{"compound": "amorphous In-Zn mixed oxide with a molar In-to-Zn ratio of 2:1", "system": "O atom (bonded to 3 In; to 4 In without the defect; 2.35 Å from the defect) at an O vacancy (charge +2; the missing O was bonded to 3 In; nearest metals In at 2.0 Å, In at 2.5 Å, In at 3.4 Å, In at 3.5 Å and In at 3.7 Å)", "method": "r2SCAN", "remark": "such values missed their lab check; a learned potential made the glass", "quadrupole coupling C_Q of ¹⁷O [MHz]": 5.14, "field-gradient asymmetry η": 0.60}
{"compound": "amorphous Ga-Zn oxide (Ga:Zn = 2:1)", "system": "O atom (bonded to 2 Ga and 1 Zn; 3.64 Å from the defect) (the higher in coupling of 2 such) at interstitial H (charge -1; as H on metal; nearest metals Zn at 1.6 Å, Ga at 1.9 Å, Ga at 2.9 Å, Ga at 2.9 Å and Ga at 3.0 Å)", "method": "r2SCAN", "remark": "such values missed their lab check; a learned potential made the glass; usually not the lowest form at this charge", "quadrupole coupling C_Q of ¹⁷O [MHz]": 4.79, "field-gradient asymmetry η": 0.46}
{"compound": "amorphous oxide with a metal composition of In:Ga:Zn = 2:3:1", "system": "O atom (bonded to 2 In and 1 Ga; 2.69 Å from the defect) at interstitial H (charge -1; as a hydroxyl; nearest metals Ga at 2.4 Å, Ga at 2.5 Å, In at 2.6 Å, Ga at 2.7 Å and In at 2.9 Å)", "method": "r2SCAN", "remark": "such values missed their lab check; a learned potential made the glass; it may ionize in a larger cell; metals trap two of the electrons, and in HSE06 such forms are almost never as stable as charge +1", "quadrupole coupling C_Q of ¹⁷O [MHz]": 5.33, "field-gradient asymmetry η": 0.59}
{"compound": "amorphous Ga-Zn mixed oxide with a molar Ga-to-Zn ratio of 1:1", "system": "O atom (bonded to 1 Ga and 2 Zn at 1.82 to 1.91 Å) (the higher in coupling of 2 such), defect-free, quenched sample 7", "method": "r²SCAN with semicore states", "remark": "such values missed their lab check; a learned potential made the glass", "quadrupole coupling C_Q of ¹⁷O [MHz]": 3.81}